Crystal	System	Functional	Remark	Result
a 3-atom Ir cluster on monolayer WSe2	lowest heaped or upright form	r2SCAN+rVV10	-	closest Ir···Ir contact within the cluster 2.32 Å; minimum distance to surface Se atoms 2.39 Å; Q$_{Bader}$ of the cluster -0.12 e; Hirshfeld-partitioned net spin moment on the supported cluster 2.6 Bohr magnetons; E$_{adh}$ (vs. isolated cluster at its as-adsorbed geometry, positive if bound) 3.52 eV
bare Si(100), with buckled dimers (p(2×2))	reaction MoO2Cl2 → MoO2Cl* + Cl* (dissociative adsorption), 1.18 nm² simulation cell	HSE06-D3(BJ)//r2SCAN+rVV10	not checked against measurements	energy change on going from the separated reactants to the product -4.12 eV
α-cristobalite SiO$_2$(101) surface with 4.9 NH$_2$/nm²	band of the antisymmetric N-H stretch of weakly hydrogen-bonded NH2 bonded to Si (3 modes per cell) at the reacting site before the step N-H* + Hf(NEtMe)4 → N-Hf(NEtMe)3* + HNEtMe, slab model with a cell area of 1.6 nm²	GGA-PBEsol	one of several forms of this termination	mean bond distance of the stretching bonds 1.021 Å
transformation of surface-bound Ta(NH)F$_5$ into surface-bound Ta(HF)NF$_4$ on the nitrogen-terminated (10$\bar{1}$1) face of epsilon-TaN	-	r2SCAN+rVV10//rev-vdW-DF2	this method puts whole depositions too far uphill	ΔE$_r$ (each adsorbed species calculated separately) 2.15 eV